Computed values

We ran TASK on ZnCsSb in R3m and found that its electron effective mass is 0.09 m_e.
We ran PET-OMAD-S (machine-learned potential) on AuKRbSb in P2₁/m and found that its polycrystalline shear modulus in the Voigt-Reuss-Hill approximation is 7.39 GPa, its VRH-averaged elastic modulus E is 19.36 GPa, its Voigt-Reuss-Hill Poisson ratio ν_VRH is 0.311, its polycrystalline longitudinal sound velocity is 2.243 km s⁻¹, its transverse acoustic velocity vT in polycrystalline form is 1.175 km s⁻¹ and its Debye characteristic temperature from elastic data is 120.3 K.